DFT results

PBEsol predicts that rhombohedral WCo2Ni2Al5 [R3m] has a mass density of 7.469 g cm⁻³, an avg. NN distance rNN of 2.451 Å, a unit-cell edge length a of 4.087 Å, a cell parameter along the c axis of 25.54 Å and an average of the 8 shortest interatomic distances from the W site of 2.590 Å. PBEsol predicts that orthorhombic CoAg3Cu4 [Pmm2] has a mass density of 9.934 g cm⁻³, an avg. NN distance rNN of 2.595 Å, a unit-cell edge length a of 3.727 Å, a unit-cell parameter b of 3.805 Å, a cell parameter along the c axis of 7.505 Å and an average of the 12 shortest interatomic distances from the Co site of 2.649 Å. r2SCAN predicts that PbSe2 [Fm-3m] has a mass density of 6.849 g cm⁻³, an avg. NN distance rNN of 3.064 Å, a unit-cell edge length a of 7.075 Å and an average of the 4 shortest interatomic distances from the Se site of 3.064 Å. r2SCAN gives tetragonal TaSe2 [P42/mnm] a mass density of 8.072 g cm⁻³, an avg. NN distance rNN of 2.538 Å, a unit-cell edge length a of 6.316 Å, a cell parameter along the c axis of 3.495 Å and an average of the 3 shortest interatomic distances from the Se site of 2.567 Å. Experiment gives TaSe2 (α) a density of 8.6 g/cm³.